Calculated properties

PBEsol ΔSCF on r2SCAN+rVV10 geometries run on uncovered (110) face of tungsten, surface W atom (bonded to 10 W, and to 3 O of the adsorbate; 0.1 Å below the adsorbate-free surface's top heavy atom) beside intact adsorbed RuO4, at a coverage of 0.88/nm² (remark: its lab check passed, but had no case like this; partly dissociated, with a bond stretched by over 18%; at best metastable, as a reacted form is lower) finished: Fermi-referenced W 4f7/2 XPS binding energy calibrated to a single measured peak = 31.68 eV, XPS chemical shift of W 4f7/2 from the substrate component = 0.29 eV